Simulation summary

At the hybrid DFT (HSE06) level, In on Si's site in 4H-SiC (P63mc) (4H polytype, charge 0, spin 1/2, on the hexagonal site of Si, about C1 symmetry, nucleus: C with 4 Si at 1.88 to 1.89 Å, 6.39 Å from the atom with the most spin) shows a principal ¹³C hyperfine value (smallest in size) of -0.98 MHz, a principal ¹³C hyperfine value (middle in size) of -1.07 MHz, a principal ¹³C hyperfine value (largest in size) of 26.0 MHz and a core-polarization part of the isotropic ¹³C hyperfine coupling of -10.3 MHz.